Computed values

[DFT-r2SCAN] cubic Ag₃VTe₄ (P4̄3m): ΔE_f = -0.2 eV per atom
[MACE-MPA-0 (machine-learned potential)] tetragonal CsAgCl₂: ΔE_f = -1.3 eV per atom
[PET-OMat-S+D3(BJ) (machine-learned potential)] alpha-Rb2Te (Pnma): ΔE_f = -1.0 eV per atom
[PET-OMAD-S (machine-learned potential)] monoclinic CaAs₂ (P2₁/m): ΔE_f = -0.8 eV per atom